{"formula": "pristine p(2×2)-reconstructed Si(100) with buckled dimers", "case": "surface Si atom (bonded to 3 Si, and to C of the adsorbate; 0.3 Å below the adsorbate-free surface's top heavy atom; one of 4 alike) beside intact adsorbed thiophene, coverage 0.85 per nm²", "xc": "r²SCAN ΔSCF on r²SCAN+rVV10 geometries", "remark": "its lab check passed, but had no case like this", "Si 2p3/2 XPS peak position on a binding-energy scale zeroed at the adsorbate-free surface's vacuum level and calibrated with one measured line [eV]": 104.25, "ΔBE(Si 2p3/2) vs. the substrate peak [eV]": 0.00, "initial-state Si 2p3/2 chemical shift referenced to the substrate signal [eV]": -0.12, "final-state term of ΔE_B(Si 2p3/2) relative to the substrate peak [eV]": 0.12}
{"formula": "2D In2S3 monolayer of the α-In2Se3 structure type", "case": "at +2% biaxial strain, in a form with sixfold metals and the middle anion centred (AbCaB), on the polar form's lattice", "xc": "DFT (r2SCAN)", "remark": "not checked against measurements", "energy relative to the polar form [meV per 5-atom cell]": 164.70}
{"formula": "gas-phase dissociation NbEtF4⁻ → NbEtF3⁻ + F", "xc": "ωB97M-V//ωB97X-D3(BJ)", "remark": "not checked against measurements; a ground state's spin is unsure", "D(0 K) [eV]": 5.99}
{"formula": "Ti substituting for Mo at the (112)[1-10] symmetric tilt grain boundary in C11b MoSi2", "case": "4.89 solute atoms per nm²", "xc": "DFT (r2SCAN)", "nearest-neighbor Ti-Si distance (shortest) [Å]": 2.59, "net Bader charge of the Ti solute atom [e]": 1.32, "dilation normal to the GB plane relative to the clean GB [Å]": 0.13}